Simulation summary

Within PBE0-D3(BJ), the gas-phase reaction TiCp(OMe)3 → TiCp(OMe)2 + OMe (remark: not checked against measurements) is found to have a bond dissociation enthalpy at 298 K of 326.1 kJ/mol and an entropy of reaction, ΔS_rxn (T = 298 K, P = 1 bar) of 173 J/(mol K).

the gas-phase reaction TiCl2(OiPr)2 → TiCl(OiPr)2 + Cl was studied in CCSD(T)//PBE0-D3(BJ), where its bond dissociation enthalpy at 298 K equals 408.8 kJ/mol.